Simulation summary

the reaction Rh(C2H4)2(acac)* → Rh(C2H4)(acac)* + C2H4* on Rh(211) precovered with 7.9 O per nm², 1.78 nm² cell, acac: acetylacetonate / rev-vdW-DF2 (remark: the surface itself rearranges; DFT didn't follow the whole path) / stretched Rh-C bond length in the TS geometry (bond breaking) 3.16 Å / ν‡ (magnitude of the imaginary frequency, fixed slab) 52 cm^-1 / q_Bader(ads) at the TS 0.38 e / ΔZPE‡ (forward) -0.10 eV